According to r²SCAN+SOC, trirutile magnesium tantalate (-3% uniaxial strain along [110]) has a harmonic mean of the directional hole effective masses of 1.830 mₑ, a strain energy of 12.70 meV/atom and a uniaxial stress σ (positive in tension) of -12.14 GPa.

According to DFT-PBEsol, monoclinic HfZrMo4O16 in C2, monoclinic (+1% biaxial strain in the (001) plane, other dimensions held) (remark: doubtful) has a harmonic mean of the directional hole effective masses of 2.110 mₑ.

According to DFT (r2SCAN), orthorhombic SnGaBO4 in Pnma, orthorhombic has a harmonic mean of the directional hole effective masses of 1.792 mₑ.

At the rMS-RPBEl level, RbIn2TlSe4 in P-6m2 shows a harmonic mean of the directional hole effective masses of 0.802 mₑ.

At the DFT (r2SCAN) level, monoclinic Sr3Mg3SeTeS4 in C2, monoclinic shows a harmonic mean of the directional hole effective masses of 0.724 mₑ.

According to optB88-vdW, monoclinic C2H8N6NiS2 in P2_1/c, monoclinic (remark: doubtful) has a harmonic mean of the directional hole effective masses of 4.713 mₑ.

At the TASK level, monoclinic C2H8N4O3 in P2_1/c, monoclinic (at 1.5 GPa) (remark: doubtful) shows a harmonic mean of the directional hole effective masses of 3.748 mₑ.

According to GLLB-SC, orthorhombic Ge2SSe in Pmc2_1, orthorhombic (remark: doubtful) has a harmonic mean of the directional hole effective masses of 1.642 mₑ.